Calculated properties

LiTi2B5C [Amm2]; r²SCAN; cell volume per atom: 8.2 Å³/atom
Fe2VAl [Fm-3m]; LDA; cell volume per atom: 10.9 Å³/atom
CuHgSeI [Pna2<sub>1</sub>]; r2SCAN+rVV10; cell volume per atom: 27.6 Å³/atom
LiMnSb [F-43m]; r2SCAN+rVV10; cell volume per atom: 21.3 Å³/atom